Within transition-state theory on PBEsol with r²SCAN+rVV10's prefactor, a single Ru adatom at a close-packed step of Cu(100) (remark: the same calculation in r2SCAN+rVV10 missed its lab check on barriers; the adatom is metastable, as it's lower once it enters or rearranges the surface) is found to have a step-edge diffusion hop rate per path along the lower side of the step at 25 °C of 25000 s⁻¹, a step-edge diffusion hop rate per path along the lower side of the step at 100 °C of 1.1e+06 s⁻¹, a step-edge diffusion hop rate per path along the lower side of the step at 250 °C of 7.6e+07 s⁻¹ and a step-edge diffusion hop rate per path along the lower side of the step at 400 °C of 8.1e+08 s⁻¹.